Calculated properties

| Compound | Space group | Case | Functional | Result | lab value |
|---|---|---|---|---|---|
| Li₃MnCuAs₂ | P6₃mc | transition: Néel | r2SCAN fit to orders | paramagnetic Curie temperature θ_p by total-energy mapping of magnetic orders -750 K | - |
| Cr₂O₃ | R-3c | transition: Néel | r2SCAN+U+rVV10 fit to orders | paramagnetic Curie temperature θ_p by total-energy mapping of magnetic orders -180 K; width of the magnon spectrum from mapping the energies of magnetic orders onto a spin model 61 meV; spin-wave speed c from a spin model fitted to the energies of magnetic orderings 12.4 km/s | Curie-Weiss temperature -485 K (Al2O3 type) |
| KMn₂PSe | I4mm | transition: Néel | r2SCAN+rVV10 fit to orders | paramagnetic Curie temperature θ_p by total-energy mapping of magnetic orders -2639 K | - |
| CrAsO4 | Cmmm | transition: Néel | r2SCAN fit to orders | paramagnetic Curie temperature θ_p by total-energy mapping of magnetic orders -270 K; width of the magnon spectrum from mapping the energies of magnetic orders onto a spin model 39 meV; spin-wave speed c from a spin model fitted to the energies of magnetic orderings 16.9 km/s | - |